{"compound": "the reaction cyclo[CH(O)CHCH2CH2CHCH]* + O* → cyclo[CH(O)CHCH2CHCHCH]* + OH* on Ir(111)", "method": "optB88-vdW//rev-vdW-DF2", "remark": "not checked against measurements", "energy change of the surface reaction, each species adsorbed on its own [eV]": -0.39}
{"compound": "clean Ru(0001)", "system": "reaction Ru(tmm)(CO)3 → Ru(tmm)(CO)2* + CO* (Ru(tmm)(CO)3 = tricarbonyl(trimethylenemethane)ruthenium) at a full inhibitor layer of butylamine (bound by BuNH2 → C4H10N* + ½ H2; 2.5 per nm²), A = 1.57 nm² per cell", "method": "optB88-vdW//r2SCAN+rVV10", "remark": "not checked against measurements; the inhibitors move aside, over an unknown barrier", "adsorbed-product state energy with respect to the isolated reactants [eV]": -2.73}
{"compound": "a-SiO2 with a surface OH coverage of 4.1 per nm²", "system": "reaction C5H9O2* + H* → tBuCOOH at a full inhibitor layer of pivalic acid (bound by tBuCOOH + OH* → C5H9O2* + H2O; 2.8 per nm²), A = 1.45 nm² per cell", "method": "HSE06-D3(BJ)//r2SCAN+rVV10", "remark": "r2SCAN+rVV10 missed its lab check on layers' densities and losses; one patch of a glass that a learned potential made; the slab has a lower form", "reaction energy with products adsorbed [eV]": 1.16, "overall reaction energy to the desorbed, non-interacting products [eV]": 1.99, "energy required to desorb the gaseous product [eV]": 0.82}
{"compound": "reaction Al(CH3)ClI* → AlClI* + CH3* on Al-terminated γ-TiAl(110)", "method": "RPBE//rev-vdW-DF2", "remark": "this method puts whole depositions too far uphill", "energy change of the surface reaction, each species adsorbed on its own [eV]": 0.15}
{"compound": "the reaction Ta(N(CH3)2)3(NH2)* → Ta(N(CH3)2)3* + NH2* on N-terminated ε-TaN(10-11)", "method": "RPBE//rev-vdW-DF2", "remark": "this method puts whole depositions too far uphill", "energy change of the surface reaction, each species adsorbed on its own [eV]": -0.78}
{"compound": "clean W(110)", "system": "reaction [S]* + TaCl5 → Cl* + [S]TaCl4* at a full inhibitor layer of butanethiol (bound by BuSH → C4H9* + S* + ½ H2; 2.7 per nm²), A = 1.48 nm² per cell", "method": "r2SCAN+rVV10", "remark": "not checked against measurements", "adsorbed-product state energy with respect to the isolated reactants [eV]": -0.40}
{"compound": "the reaction CH2CCHC* → CHCCHC* + H* on Rh(111)", "method": "rev-vdW-DF2", "remark": "not checked against measurements", "energy change of the surface reaction, each species adsorbed on its own [eV]": 0.01}
{"compound": "loss of one H atom from adsorbed HCOOH to the Mo(110) surface, leaving COOH* and H*", "method": "RPBE//rev-vdW-DF2", "remark": "not checked against measurements", "energy change of the surface reaction, each species adsorbed on its own [eV]": -0.51}